compound, space group, case, functional, remark, result
Cl substituting for Si at the (011) twin boundary in C54 TiSi2, -, "one solute atom per 1.13 nm², with a the shortest axis and c the longest", PBEsol, not checked against measurements; the fracture surfaces are metastable, "effect of solute on work of separation, per solute atom, Rice-Wang (positive = cohesion-enhancing, negative = embrittling), ground-state solute site on either fracture surface -3.83 eV"
reaction CH₃NC* → CH₂NC* + H* on Ru/Si-terminated CsCl-type RuSi(110), -, -, r2SCAN+rVV10//rev-vdW-DF2, not checked against measurements, reaction energy with each species adsorbed separately 0.79 eV
an isolated pair of neutral Rb and Y atoms, -, "lowest electronic state found, relative to the separate atoms", scalar-relativistic LDA, not checked against measurements, E_int at R = 1.3 Å 64.42 eV; E_int at R = 1.4 Å 44.80 eV; E_int at R = 1.5 Å 31.42 eV; E_int at R = 1.6 Å 22.08 eV; E_int at R = 1.8 Å 10.77 eV; E_int at R = 2 Å 5.108 eV
the gas-phase dissociation Ru(NH2)3⁺ → Ru(NH2)2 + NH2⁺, -, -, ωB97M-V//ωB97X-D3(BJ), not checked against measurements; a ground state's spin is unsure, dissociation energy at 0 K 6.73 eV
4H-carborundum, -, "substitutional oxygen on the carbon site (O_C), polytype 4H, h site of the C sublattice, defect charge +1, spin moment 1 μB, 1×10²⁰ defects per cm³, excluding scattering by free carriers", PBEsol (partly with r2SCAN force constants) + T-matrix and Boltzmann transport, "the same calculation in r2SCAN missed its lab check on dopants that give free carriers; the defect's scattering is probably a little low; leaves out scattering by the defect's spin or reorientation; from a small supercell, whose images affect the defect strongly", 300 K lattice thermal conductivity k⊥c 183 W/m-K; lattice thermal conductivity along the c axis at room temperature 175 W/m-K
"methylated amorphous SiO2 (a model of SiOCH), with 2.8 Si-CH3 and 1.4 OH per nm²", -, "reaction O-H* + Ta(NMe2)5 → O-Ta(NMe2)4* + HNMe2 (Ta(NMe2)5 = pentakis(dimethylamido)tantalum) at a full inhibitor layer of bis(dimethylamino)dimethylsilane (bound by SiMe2(NMe2)2 + H* → SiC4H12N* + C2H7N; 0.7 per nm²), 1.45 nm² cell", HSE06-D3(BJ)//r2SCAN+rVV10, not checked against measurements; one patch of a glass that a learned potential made; the slab may have a lower form, reaction energy from the separated reactants to the adsorbed products -1.05 eV; net reaction energy with reactants and products at infinite separation -0.76 eV
H at an interstitial site in amorphous In-Ga oxide (In:Ga = 1:5 at. ratio), -, "N = 180 atoms, sample 3, EF − E_CBM = 0, with respect to ½H₂", HISS, "a learned potential made the glass; the activation energy is too high, to judge by measurements; the highest saddle's energy is only estimated", "combined formation (lowest) and long-range migration energy, E_f + Eb, in the +1 charge state 1.11 eV"
abstraction NbCl₅(g) + CH₃(g) → NbCl₄(g) + CH₃Cl(g), -, -, transition-state theory with Eckart tunneling on PBE0-D3(BJ)//ωB97X-D3(BJ), not checked against measurements, common logarithm of the high-pressure limiting rate coefficient in cm³ molecule⁻¹ s⁻¹ at 100 °C -13.7; common logarithm of the high-pressure limiting rate coefficient in cm³ molecule⁻¹ s⁻¹ at 200 °C -13.4; common logarithm of the high-pressure limiting rate coefficient in cm³ molecule⁻¹ s⁻¹ at 300 °C -13.2; common logarithm of the high-pressure limiting rate coefficient in cm³ molecule⁻¹ s⁻¹ at 400 °C -13.0
vitreous SrTiO₃, -, "reaction Ti-O + H2O → Ti-OH + H-O of one molecule with one Ti-O bond, at one 1.76 Å bond picked for a low transition state, with the attacked Ti bonded to 5 O, and the leaving O to 1 Ti and 2 Sr at angles of 96° and 141° to the bond, with the molecule beside it, before it reacts", r2SCAN+rVV10, a learned potential made the glass; other bonds change too, distance between the attacked Ti and the leaving O 1.78 angstrom; Ti(attacked)–O(molecule) distance 2.88 angstrom; distance between the attacking molecule's oxygen and the transferring hydrogen 1.00 angstrom; separation between the departing oxygen and the hydrogen being transferred 1.71 angstrom
pristine W(110), -, "reaction SiMe3(NHSiMe3) → hmds* + H* (by N-H scission; SiMe3(NHSiMe3) = hexamethyldisilazane), slab cell with a surface area of 1.13 nm²", optB88-vdW//r2SCAN+rVV10, not checked against measurements, "reaction energy from the separated reactants to the adsorbed products, with the surface annealed -1.27 eV"
YCuAl intermetallic, "P-62m, No. 189", r2SCAN lattice parameters and atomic positions, LAK + Boltzmann transport with a constant mean free path, not checked against measurements, "transverse Lorentz-force magnetoresistance Δρ/ρ (mean over three axes, B × MFP = 100 T nm) 2.5 %; transverse Lorentz-force magnetoresistance Δρ/ρ (mean over three axes, B × MFP = 1000 T nm) 50 %; relative resistivity change from orbital motion in a longitudinal magnetic field, averaged over three axes at Bℓ = 100 T nm 1.1 %; relative resistivity change from orbital motion in a longitudinal magnetic field, averaged over three axes at Bℓ = 1000 T nm 19 %"
diamond cubic elemental silicon, "Fd-3m, No. 227", "iron-tin pair (Feᵢ–Sn_Si), charge +1, spin 3/2, about C2v symmetry, nucleus: Si with 4 Si at 2.33 to 2.36 Å, 4.8 Å from the atom with the most spin, mean of 2 alike", PBEsol on HSE06 geometries, -, ∫(ρ↑ − ρ↓) dV over the atom's Voronoi cell 0.022 electrons
gas-phase reaction InH2(NHtBu) → InH2(NH2) + Me2C=CH2, -, -, r2SCAN-D4//PBE0-D3(BJ), not checked against measurements, reaction enthalpy at 298 K 61.6 kJ/mol
cubic scandium sesquioxide, -, "substitutional tungsten on the scandium site (W_Sc), at the 8a Wyckoff position with 6 O nearest neighbours, average distance 2.12 Å", HSE06, -, minimum W–O interatomic distance in charge state +3 1.92 angstrom; magnitude of the W displacement from its lattice site for defect charge +3 0.00 angstrom; minimum W–O interatomic distance in charge state +2 1.98 angstrom; magnitude of the W displacement from its lattice site for defect charge +2 0.00 angstrom; minimum W–O interatomic distance in charge state +1 2.03 angstrom; magnitude of the W displacement from its lattice site for defect charge +1 0.00 angstrom
gas-phase reaction Al(N(CH3)2)2(MeCp) → AlH(N(CH3)2)(MeCp) + CH3NCH2, -, -, transition-state theory on ωB97M-V//PBE0-D3(BJ) with Lindemann falloff, this method missed its lab check on main-group rates, log10 of the rate constant in s⁻¹ at 300 °C in 100 Pa of N₂ -3.4
the Au adatom on Al/Au-terminated P21/m AuAl(10-1), -, "ideal cut, lowest-energy termination, cell with β = 92°", r2SCAN, not checked against measurements; a lower path may exist; may depend on the cell's size; this ideal face wouldn't be stable in equilibrium, "ν0 across [010] from the Vineyard formula 15 THz; imaginary frequency at the top of the migration barrier across [010], given as a positive number 0.6 THz"
"bare tetragonal W2N(001), of the β-Mo2N type", -, "reaction H2 → H* + H* (with one H going to the surface's N), 1.46 nm² cell, gas at 10 Pa", transition-state theory on r2SCAN+rVV10, this method missed its lab check on barriers; the adsorbed molecule has a nearly broken bond; the slab has a lower form; with estimated vibrations, log10(A / s⁻¹) for the reaction from the adsorbed state at 250 °C 13.4; log10(k/s⁻¹) from the adsorbed state at 250 °C 1.3
Nb(CH₃)₃Cl₂(ads) → Nb(CH₃)₂Cl₂(ads) + CH₃(ads) on NbSi₂(10-12) with Si termination, -, -, harmonic transition-state theory on RPBE//rev-vdW-DF2, -, reactive sticking coefficient at 300 °C (log10) -13.9
zinc blende AlN with Zn on 33.3% of the cation sites and V on 16.7% of the cation sites, -, "stress-free, one quasi-random Al24Zn16V8N48 cell", r2SCAN+rVV10, -, Al effective coordination number 3.9; average bond distance of Al to its bonded neighbors 1.883 angstrom; V effective coordination number 3.8; average bond distance of V to its bonded neighbors 1.812 angstrom; Zn effective coordination number 3.8; average bond distance of Zn to its bonded neighbors 2.008 angstrom
amorphous In-Ga-Zn-O (In:Ga:Zn = 2:2:1), -, "98 O atoms, no defects, quench #1", r2SCAN, not checked against measurements; a learned potential made the glass, "mean initial-state 1s binding energy of the 4 O atoms bound to 3 In and 1 Zn minus that of all O atoms -0.13 eV; mean initial-state 1s binding energy of the 15 O atoms bound to 1 In and 2 Ga minus that of all O atoms 0.05 eV; average O 1s binding energy of the 6 atoms bound to 1 In, 2 Ga and 1 Zn relative to that of all O atoms (initial-state approximation) 0.33 eV; average O 1s binding energy of the 15 atoms bound to 1 In, 1 Ga and 1 Zn relative to that of all O atoms (initial-state approximation) -0.20 eV; average O 1s binding energy of the 3 atoms bound to 1 In, 1 Ga and 2 Zn relative to that of all O atoms (initial-state approximation) 0.18 eV"
ferroelectric orthorhombic hafnium(IV) oxide, -, "substitutional tantalum on the hafnium site (Ta_Hf), total spin moment of 2 μB in the -1 charge state and 1 μB in the -2 charge state", HSE06, one charge is never the lowest (negative U), mass-weighted structural difference ΔQ = (Σ mi ΔR_i²)^½ between charge states -1 and -2 8.93 amu^½ Å; largest single-atom relaxation between charge states -1 and -2 0.57 angstrom
Al₂O₃ on (0001) Al₀.₂₅Ga₀.₇₅N, -, Al atom (bonded to 4 O at 1.75 to 1.83 Å; 4.8 Å into the amorphous Al2O3 from the interface at the Ga face (0001) of Al0.25Ga0.75N) in a stack, PBEsol ΔSCF on HSE06 geometries, atoms' shifts narrowly missed their lab check; one small model of the interface; the glass has partly ordered; the frozen core made Al's shifts 12% off in test molecules; includes this model's interface dipole, Al 2p binding energy shift relative to the average inside the Al₀.₂₅Ga₀.₇₅N layer 1.50 eV; initial-state Al 2p binding-energy shift with respect to the average line position in the Al₀.₂₅Ga₀.₇₅N interior 0.75 eV; ΔBE(Al 2p) from final-state screening (vs. Al₀.₂₅Ga₀.₇₅N interior average) 0.75 eV
amorphous Si₃N₄ with 4.3 NH₂ and 4.3 NH per 100 Å² of surface, -, "reaction Mo(CO)6 → MoC6O6(NH2)* (in which the surface's Si-N bond parts, with what it took from the surface in brackets) at a full inhibitor layer of hexafluoroacetylacetone (enol) (bound by Hhfac + NH2* → C5HO2F6* + NH3; 1.7 per nm²), lateral cell area 1.16 nm², under 10 Pa of gas", transition-state theory on ωB97M-V//r2SCAN+rVV10, "not checked against measurements; its edge-sharing tetrahedra may be unusually reactive; one patch of a glass that a learned potential made; the product can fall back, so it assumes a further step that takes 1 s; the slab has a lower form; with estimated vibrations", "log10 of the net rate per site in s⁻¹ at 150 °C, ignoring competing reactions -18.2; log10 of the net rate per site in s⁻¹ at 250 °C, ignoring competing reactions -14.9; log10 of the net rate per site in s⁻¹ at 350 °C, ignoring competing reactions -14.1"
amorphous In-Ga-Zn oxide (In:Ga:Zn = 1:1:2), -, "O atom (bonded to 1 Ga and 2 Zn; 2.64 Å from the defect) at an O vacancy holding one H (charge -1; as H on metal; the missing O was bonded to 2 In and 2 Zn; nearest metals In at 1.7 Å, Zn at 1.9 Å, Zn at 2.0 Å, Zn at 2.6 Å and Zn at 3.3 Å)", r2SCAN, "such values missed their lab check; a learned potential made the glass; it may ionize in a larger cell; metals trap two of the electrons, and in HSE06 such forms are almost never as stable as charge +1; includes a lasting rearrangement of the glass", ¹⁷O quadrupolar coupling constant C_Q -4.42 MHz; asymmetry parameter η of the electric field gradient tensor 0.55